{"compound": "GeSiN2O", "space_group": "Pc", "system": "S substituting for N (site 1 of 4), 1 in 16", "method": "r²SCAN+D3(BJ)-ATM", "remark": "doubtful: it includes the strain energy of another functional's geometry", "ΔE_sub [eV]": 3.96}
{"compound": "Pb4S3Se", "space_group": "R-3m, rhombohedral", "system": "neutral S-site vacancy (site 2 of 2), 32-atom cell", "method": "PBEsol", "remark": "doubtful", "total spin magnetic moment of the cell [Bohr magnetons]": 0.213, "highest spin moment of any atom [Bohr magnetons]": 0.023}
{"compound": "orthorhombic PdSe2", "space_group": "Pbca, orthorhombic", "system": "Re-for-Pd substitution, 1 in 8", "method": "MS1", "remark": "doubtful: it includes the strain energy of another functional's geometry", "ΔE_sub [eV]": 0.51}
{"compound": "CuNiSiSr(11-20) surface", "space_group": "R3m, rhombohedral", "system": "4.0 Å film", "method": "PBEsol", "surface energy [J/m²]": 1.27}